RuAl (No. 221), under uniaxial tension along [100], all other stress components relaxed by DFT-r2SCAN (remark: not checked against measurements) → engineering tensile strain at the peak stress 16.4 %
HfO2 (P21/c), baddeleyite structure, axes a < b < c, β = 100°, in tension along [100], other stresses relaxed by DFT-r2SCAN (remark: not checked against measurements) → engineering tensile strain at the peak stress 11.2 %
CdTe (F-43m), in tension along [110], other stresses relaxed by DFT-PBEsol (remark: not checked against measurements) → engineering tensile strain at the peak stress 20 %
CaF2 (No. 225), CaF2-type, under uniaxial tensile stress along [110] by RPBE (remark: not checked against measurements; in r2SCAN an instability sets in before the peak) → engineering tensile strain at the peak stress 25 %
Ru (No. 225), under uniaxial tension along [111], all other stress components relaxed by DFT-r2SCAN (remark: not checked against measurements; in r2SCAN an instability sets in before the peak) → engineering tensile strain at the peak stress 20 %
Si (No. 227), under uniaxial tension along [110], all other stress components relaxed by DFT-r2SCAN (remark: not checked against measurements) → engineering tensile strain at the peak stress 25 %
Ir (No. 225), under uniaxial tension along [111], all other stress components relaxed by RPBE (remark: not checked against measurements; in r2SCAN an instability sets in before the peak) → engineering tensile strain at the peak stress 17.5 %
LiTaO3 (No. 161), LiNbO3 prototype, [10-1-1] tensile loading, all other stresses zero by DFT-r2SCAN (remark: not checked against measurements) → engineering tensile strain at the peak stress 8.8 %
Ga2O3 (No. 12), β-Ga2O3 structure, b < c < a, β = 104°, uniaxial tensile stress along [10-1] by RPBE (remark: not checked against measurements; in r2SCAN an instability sets in before the peak) → engineering tensile strain at the peak stress 7.5 %
Rh (No. 225), under uniaxial tension along [100], all other stress components relaxed by DFT-r2SCAN (remark: not checked against measurements; run without spin, though a magnetic state lies lower at the highest stress; in r2SCAN an instability sets in before the peak) → engineering tensile strain at the peak stress 30 %
ZnO (No. 186), hexagonal wurtzite, tensile loading parallel to [2-1-10], cell otherwise free to deform by DFT-r2SCAN (remark: not checked against measurements) → engineering tensile strain at the peak stress 17.5 %
NbN (No. 225), under uniaxial tension along [111], all other stress components relaxed by DFT-PBEsol (remark: not checked against measurements; in r2SCAN the structure is unstable, or nearly so, even before it's strained; another distortion may set in much earlier; earlier instabilities weren't tested) → engineering tensile strain at the peak stress 52.5 %
GaN (No. 186), hexagonal wurtzite, tensile loading parallel to [10-11], cell otherwise free to deform by DFT-PBEsol (remark: not checked against measurements) → engineering tensile strain at the peak stress 18.8 %
GaP (No. 216), under uniaxial tension along [111], all other stress components relaxed by DFT-PBEsol (remark: not checked against measurements) → engineering tensile strain at the peak stress 16 %
CeO2 (No. 225), CaF2-type, under uniaxial tensile stress along [111] by RPBE (remark: not checked against measurements) → engineering tensile strain at the peak stress 12.5 %
Al (No. 225), under uniaxial tension along [110], all other stress components relaxed by DFT-PBEsol (remark: not checked against measurements) → engineering tensile strain at the peak stress 13.8 %
BN (No. 216), under uniaxial tension along [111], all other stress components relaxed by DFT-r2SCAN (remark: not checked against measurements) → engineering tensile strain at the peak stress 9.5 %
WC (No. 187), WC prototype, [10-10] tensile loading, all other stresses zero by RPBE (remark: not checked against measurements) → engineering tensile strain at the peak stress 22.5 %
Ge (No. 227), under uniaxial tension along [210], all other stress components relaxed by DFT-PBEsol (remark: not checked against measurements) → engineering tensile strain at the peak stress 17.5 %
Si3N4 (No. 176), structure type β-Si3N4, tensile axis ∥ [10-11], other σij = 0 by DFT-r2SCAN (remark: not checked against measurements) → engineering tensile strain at the peak stress 24 %
Ta (No. 229), under uniaxial tension along [100], all other stress components relaxed by RPBE (remark: not checked against measurements) → engineering tensile strain at the peak stress 16.6 %
TaN (P-6m2), WC-type structure, in tension along [10-10], other stresses relaxed by DFT-PBEsol (remark: not checked against measurements) → engineering tensile strain at the peak stress 20 %
AlN (P63mc), wurtzite structure, in tension along [10-10], other stresses relaxed by RPBE (remark: not checked against measurements) → engineering tensile strain at the peak stress 16.9 %
SiO2 (No. 152), α-quartz structure, uniaxial tension along [0001], all other stress components relaxed by DFT-r2SCAN (remark: not checked against measurements; in r2SCAN an instability sets in before the peak; the crystal gives way abruptly) → engineering tensile strain at the peak stress 47.5 %
ZrN (Fm-3m), in tension along [100], other stresses relaxed by RPBE (remark: not checked against measurements; in r2SCAN an instability sets in before the peak) → engineering tensile strain at the peak stress 12.5 %
NiAl (No. 221), under uniaxial tension along [100], all other stress components relaxed by DFT-PBEsol (remark: not checked against measurements; in r2SCAN an instability sets in before the peak) → engineering tensile strain at the peak stress 57.5 %
NiSi (No. 62), MnP-type phase, cell edges b < a < c, stretched along [010] with zero transverse and shear stresses by DFT-r2SCAN (remark: not checked against measurements; not well converged with the k-mesh, so an early peak may not be real) → engineering tensile strain at the peak stress 16.6 %
AuAl2 (No. 225), CaF2-type, under uniaxial tensile stress along [100] by RPBE (remark: not checked against measurements; in r2SCAN an instability sets in before the peak) → engineering tensile strain at the peak stress 35 %